Simulation summary

Fr2NbF6 (C2/m) | r2SCAN | width of the fully spin-polarized energy window below the VBM: 5.26 eV | CBM offset between the two spin channels: 0.44 eV
La₂Pd₄Sn₃ (Cmce) | r2SCAN | orbital-resolved DOS at EF for La 5d (eV⁻¹ per La atom): 0.52 | orbital-resolved DOS at EF for La 4f (eV⁻¹ per La atom): 0.058 | orbital-resolved DOS at EF for Pd 4d (eV⁻¹ per Pd atom): 0.17 | orbital-resolved DOS at EF for Sn 5s (eV⁻¹ per Sn atom): 0.035 | orbital-resolved DOS at EF for Sn 5p (eV⁻¹ per Sn atom): 0.32
AgCrTeO₆ (Cc) | r2SCAN | valence-band separation Ev1 − Ev2 within the VBM spin channel: 0.06 eV
La₃Ni₃Al (Cmcm) | r2SCAN | colour parameter L*: 81 | redness (a*): 1 | b* value: 1 | chroma C*: 1